Computed values

crystal  symmetry  system  functional  remark  result
NbW7  P4/mmm, No. 123  -  r²SCAN  -  density 17.78 g/cm3; avg. NN distance rNN 2.752 Å; lattice parameter a 4.496 Å; lattice parameter c 6.376 Å; mean Nb-site bond distance (CN = 8) 2.763 Å
AlNb2Ru3  P4/mmm  -  optB88-vdW  -  electronic density of states near the Fermi level (within about 0.2 eV) 0.886 states/eV per atom
NaIBr6  R-3, No. 148  -  PBEsol  -  calculated direct gap Eg,dir 1.670 eV
VPd5  Cmmm, No. 65  -  PBEsol+SOC  -  electronic density of states near the Fermi level (within about 0.2 eV) 1.063 states/eV per atom; maximum site-projected spin moment 0.788 Bohr magnetons; max. abs. orbital moment on a single atom 0.009 Bohr magnetons
CuAl3As2Se2  P-4m2, No. 115  -  v2-sregTM  -  hole effective mass mh* harmonically averaged over directions 0.498 m_e
Ag3AlGa2O6  C2/m, No. 12  -  HSE06  -  calculated VBM–CBM gap 2.33 eV
Ca3MgO4  Cmmm  +0.8% uniaxial strain along [001]  r2SCAN+D3(BJ)  without LO-TO splitting  highest-frequency Γ mode without LO–TO splitting 542 cm^-1
1T-hafnium disulphide  -  under uniaxial strain of -1.5% in the [11-20] direction  BEEF-vdW  -  volume per atom 23.9 Å³ per atom
lithium antimonide  Fm-3m, No. 225  -  G0W0+BSE  -  n at 589 nm including e–h interaction 3.707
NaGeP  R3m  -  LDA  -  bulk modulus B0 46 GPa
Au5Ag  Cmmm, No. 65  under uniaxial strain of +1% in the [010] direction  PBEsol  -  volume per atom 17.0 Å³ per atom
AgNi2Ga  P4/mmm, No. 123  cell parameters taken from PdNi2Ga  HSE06  doubtful: it relaxed to a cell whose proportions differ from the given one's by over 8%  wavenumber of the lowest-lying optical phonon at the Brillouin zone centre (negative if imaginary) 21.01 cm^-1
RbSiH2  C2, No. 5  -1% equibiaxial strain in (100)  HSE03  -  calculated VBM–CBM gap 2.72 eV
WPd2  Immm, No. 71  +3% equibiaxial strain in (001)  PET-MAD-S 1.6 (machine-learned potential)  without LO-TO splitting  highest-frequency Γ mode without LO–TO splitting 228 cm^-1
Hf2NbSe6  R-3, No. 148  -  vdW-DF-cx  -  electronic density of states near the Fermi level (within about 0.4 eV) 0.438 states/eV per atom
KYRuH6  F-43m, No. 216  -  HSE06  without LO-TO splitting  highest-frequency Γ mode without LO–TO splitting 1825 cm^-1